Calculated properties

Ag$_2$BeSiSe$_4$(001) (I$\bar{4}$, no. 82), terminated by a half-occupied layer of AgBe over 2 Se, from the bulk band edges by HSE06 hybrid DFT -> ionization potential (IP) 6.54 eV
wurtzite aluminium nitride, complex of Ge at the Al position and B at the Al position by HSE06 hybrid DFT (remark: shallow levels aren't counted) -> maximum stable charge 1 e, minimum stable charge -1 e
Y$_3$ONS$_2$ (C2/m, no. 12), O-on-S antisite defect, site multiplicity 4, Wyckoff letter i, coordinates 0.22, 0, 0.15 by r2SCAN with HSE06 band edges -> charge-state transition level (+/0) referenced to the VBM 0.24 eV, charge-state transition level (+/0) under the CBM 2.99 eV
Pd2ZrSn (Fm-3m), (110) surface, ending in Pd2ZrSn over Pd2ZrSn by r2SCAN meta-GGA -> isotropic surface stress f (tensile positive) 2.2 N/m